formula, symmetry, functional, result, experimental value
hexagonal tungsten monocarbide, P6̄m2, DFT-HSE06, energy of formation -0.18 eV/atom, formation enthalpy = -0.2097 eV/atom (298.15 K)
Al₂NiY, Cmcm, revPBE, volume 18.2 Å³/atom, -
double perovskite barium zinc tungstate, -, vdW-DF2, energy of formation -2.77 eV/atom, -
MnCoNiLi₃O₆, C2, PBE+U, energy of formation -1.80 eV/atom, -